{"compound": "Ta2ZrHfSi2", "system": "(100)-oriented slab, about 8 Å thick, with Mo for the outermost Ta", "method": "DFT-LDA", "average DOS within approximately ±0.2 eV of the Fermi level [states/eV per atom]": 1.097, "spin polarisation of the electronic states near the Fermi level [%]": -0.28, "highest spin moment of any atom [Bohr magnetons]": 0.048}